DFT results

GaN, Al at the Ga position next to the Ga vacancy, charge -1, spin 1, about C1 symmetry, nucleus: Ga with 4 N at 1.92 to 1.96 Å, 1.92 Å from the atom with the most spin, the 2nd highest in isotropic coupling's size of 3 such by HSE06 → ⁶⁹Ga quadrupolar coupling constant C_Q 11.4 MHz, nuclear quadrupole coupling asymmetry η 0.77, spin density integrated over the atom's Voronoi cell -0.004 electrons, net s-electron spin within the atom's projector augmented-wave sphere -0.006 electrons, N_p↑ − N_p↓ in the atom's PAW sphere -0.011 electrons, d-orbital spin population in the atom's PAW sphere 0.009 electrons